amorphous InGaZnO4 (cooled at 270 K/ps), O atom (bonded to 2 In and 1 Ga at 1.82 to 2.18 Å), defect-free, quenched sample 1 | LAK on r²SCAN geometries (remark: such values missed their lab check; a learned potential made the glass) | quadrupole coupling C_Q of ¹⁷O: 5.41 MHz